We ran GGA-PBEsol on rhombohedral YNiAl₄Ga₂ (space group R-3m) and found that its lowest optical phonon at the zone centre (negative if imaginary) is 82.93 cm⁻¹.
When rhombohedral VMnCo₄Ga₂ (space group R-3m) ((0001) in-plane biaxial strain of +1.5%) is calculated with GGA-PBEsol, the density of states within about 0.4 eV of the Fermi level is 0.695 states/eV per atom, the spin polarisation near the Fermi level is 34.00 %, the largest spin moment on one atom is 2.914 μB, the energy relative to the unstrained cell is 6.555 meV/atom and the mean in-plane stress, positive in tension is 6.048 GPa.
We ran mBEEF on trigonal CaAg₂C₂O₆ (space group P-3) and found that its theoretical band gap is 2.82 eV.
We ran HSE on tetragonal YPd₅Al₄ (space group P4/mmm) (+0.75% axial strain in the [100] direction) (remark: doubtful) and found that its density of states within about 0.2 eV of the Fermi level is 0.312 states/eV per atom.
When Sr4Sb2S (space group I4/mmm) is calculated with GGA-PBEsol, the mean electron effective mass is 0.28 m_e.
When rhombohedral RbGeCl₃ (space group R-3) is calculated with HSE, the density is 2.234 g/cm³, the mean distance to the nearest neighbour is 2.547 Å, the lattice constant a is 8.035 Å, the lattice constant c is 21.09 Å and the mean distance from the Ge site to its 6 nearest neighbours is 2.988 Å.
We ran MACE-MPA-0 (machine-learned potential) on SnPdTe3Se (space group P3m1) (+1.5% biaxial strain in the (0001) plane, other dimensions held) and found that its energy relative to the unstrained cell is 3.829 meV/atom and its mean in-plane stress, positive in tension is 1.470 GPa.
When orthorhombic Ti₂TaAl₃ (space group Cmmm) (-2.4% axial strain in the [100] direction) is calculated with r²SCAN, the density of states within about 0.2 eV of the Fermi level is 0.612 states/eV per atom, the energy relative to the unstrained cell is 3.685 meV/atom and the uniaxial stress, positive in tension is -2.684 GPa.
We ran PBE+U on orthorhombic CuFeF₄ (space group Pbcn) and found that its largest spin moment on one atom is 3.810 μB.
When trigonal SiSb₄Se₇ (space group P-3m1) is calculated with optB88-vdW (remark: doubtful: the gap is so narrow that the bands may be crossed or inverted), the theoretical smallest direct gap is 0.107 eV.
We ran evGW@r2SCAN on triclinic C₆H₈Al₂O₄ (space group P-1) and found that its theoretical smallest direct gap is 6.296 eV.
We ran r²SCAN on tetragonal AlAsS₄ (space group I-4) and found that its bulk modulus is 23 GPa.
When orthorhombic ScZr₂Au₃Al₃ (space group Amm2) ((001) in-plane biaxial strain of -1%) is calculated with r2SCAN-L, the volume is 18.4 Å³/atom.
When trigonal ZrTiVN₃ (space group P-3m1) (P-3m1 ordering, 0% unlike pairs) is calculated with rSCAN (remark: doubtful: it includes the strain energy of another functional's geometry), the energy relative to the P3m1 order is 7.450 meV/atom.
When hexagonal NiAl₃ (space group P6₃/mmc) is calculated with PET-MAD-S 1.6 (machine-learned potential), the volume is 14.2 Å³/atom.
We ran GGA-PBEsol on tetragonal AgCu₃Ga₃ (space group I4mm) and found that its density of states within about 0.2 eV of the Fermi level is 0.277 states/eV per atom.